DFT results

Ag-doped Σ5 (001) twist grain boundary in fcc Ir, one segregated atom for every 0.74 nm² of boundary | DFT (r2SCAN) (remark: this method missed its lab check) | solute segregation energy to the lowest-energy site from a substitutional site in bulk Ir (negative if bound) -0.88 eV